Within the study of a defect (r²SCAN, against HSE06's band edges), a Cu-on-Mg substitution in MgB$_7$ (magnesium heptaboride) (space group Imma) is found to have a defect formation energy at mid-gap under the most favorable growth conditions of 1.22 eV. the Co$_3$GaNb$_2$(0001) surface (space group P6$_3$/mmc) (slab: large) was studied in RPBE, where its RPBE-calculated adsorption energy E$_{ads}$ for COOH equals -1.08 eV, its RPBE-calculated adsorption energy E$_{ads}$ for HCOO equals -1.62 eV and its E$_{ads}$(COOH) − E$_{ads}$(HCOO) (RPBE) equals 0.531 eV. Within r²SCAN, Reuss's bound at 300 K, Ge$_2$Ni$_4$Y (space group P4$_2$/mnm) is found to have a B$_R$ (300 K, r2SCAN) of 146.9 GPa. Within PBEsol, C$_3$N$_4$Zr$_8$ (space group C2/m) is found to have a ΔE$_f$ of -1.46 eV atom⁻¹. Within a hydrogen-like model (on r²SCAN's band mass), a Ti-on-In substitution in GeIn$_2$Se (space group I-42d) (remark: a hydrogen-like estimate) is found to have a depth of the defect donor level from the conduction band edge (HSE06 hybrid functional) of 0.00 eV and a HSE06 depth of the defect's deepest level from the nearer band edge of 0.00 eV. Within the study of adsorption in HSE06+D4 (starting from r²SCAN+rVV10's structures), the (11-20) face of RbUBr$_6$ (rubidium hexabromouranate(V)) (space group R-3) is found to have an E$_{ads}$ of CO (HSE06+D4) of -0.17 eV. Pd$_2$Si$_2$Th (space group I4/mmm) was studied in r2SCAN, where its ΔE$_f$ equals -0.96 eV atom⁻¹. Br$_{32}$Ga$_8$Ge$_3$Pd (space group C2/m) was studied in rev-vdW-DF2, where its V/N equals 31.9 Å³ per atom. Within r²SCAN+rVV10, defect chalcopyrite cadmium thiogallate is found to have a ΔE$_f$ of -0.84 eV atom⁻¹. Within PBEsol, hexagonal niobium diboride is found to have a K$_0$ of 303 GPa. In$_4$P$_6$S$_{18}$ (space group P2$_1$/c) was studied in r²SCAN+rVV10, where its G-modulus equals 17 GPa and its modulus of elasticity in tension equals 43 GPa. A native Mg interstitial in beta-magnesium molybdate was studied in r²SCAN, against HSE06's band edges, where its acceptor level above the VBM equals 4.75 eV and its deepest defect level measured from the nearest band edge equals 1.99 eV. Within r2SCAN, Ge$_3$LaRu (space group I4mm) is found to have a K$_0$ of 105 GPa. Within the study of a defect (r²SCAN, against HSE06's band edges), a P-on-S substitution in AlCdCuS$_3$ (space group Cm) is found to have a defect formation energy at mid-gap under the most favorable growth conditions of 0.93 eV. Within r²SCAN+rVV10, the Bi$_5$Hg$_2$In(11-1) surface (space group Cm) (remark: perhaps lowered by a distortion) is found to have a specific surface energy of 0.43 J/m². Within r2SCAN, the C$_2$NbTa$_2$(11-1) surface (space group C2/c) is found to have a work function Φ of 3.61 eV. Sr2TaVO6 (space group I4/m) was studied in r2SCAN, where its largest local moment equals 1.43 Bohr magnetons, its saturation magnetic polarisation J$_s$ equals 0.00 T and its min(E$_{non}$-FM) − E$_{FM}$ equals -41 meV per magnetic atom. The (011) face of BaNb$_2$O$_6$ (barium metaniobate) (space group C222$_1$) was studied in band alignment (HSE06, as a correction to r²SCAN) (remark: from the mean of two faces 0.9 eV apart; about 1.0 eV more on a face of like energy), where its electron barrier height Φ$_e$ from cubic SiC calculated with HSE06 equals 1.28 eV. Within r²SCAN+rVV10, the neutral Cu vacancy in CuHg$_2$Te$_3$ (space group Imm2) is found to have a vacancy-induced change in total magnetic moment of 0.00 Bohr magnetons. CuPb$_3$Zr$_5$ (space group P6$_3$/mcm) was studied in r2SCAN, where its G-modulus equals 66 GPa and its modulus of elasticity in tension equals 165 GPa. the IrPmSi$_2$(100) surface (space group Cmcm) was studied in r2SCAN, where its work function Φ equals 4.11 eV. Gd$_2$NiRh (space group Pmc2$_1$) was studied in r2SCAN, where its volumetric mass density equals 9.42 g/cc, its energy above the lowest-energy combination of other phases equals 16 meV per atom, its cohesion energy equals 5.08 eV atom⁻¹ and its electronic density of states at the Fermi level N(E$_F$) equals 0.53 per eV per atom. Within r2SCAN, BErNi$_2$ (space group Pnma) (remark: 4f levels left out) is found to have a calculated electronic band gap of 0.00 eV. Se$_4$TiZr (space group P2/m) was studied in r²SCAN+rVV10, where its layer exfoliation energy equals 19.9 meV/Å^2 and its exfoliation energy without dispersion correction equals 4.82 meV/Å^2.